Compound & Space group & Method & Calculated band gap [eV] \\
\hline
In7GaO12 & C2/c & DFT-HSE06 & 2.69 \\
Mg3NbRh4 & Pmmm & DFT-r2SCAN & 0.00 \\
tetragonal Pd$_{5}$InSe & #123 & DFT-r2SCAN & 0.00 \\
orthorhombic (pentafluorophenyl)silver(I) & #63 & DD-r2SCANH with spin-orbit coupling & 5.50 \\